Simulation summary

Within DFT-r2SCAN, Ti2IrPtCu2Al2 [P-4m2] is found to have a mean atomic volume of 14 A^3/atom.

CaAg6Ga2 [P4/mmm] was studied in DFT-r2SCAN, where its formation energy from the elements equals -0.2 eV/atom.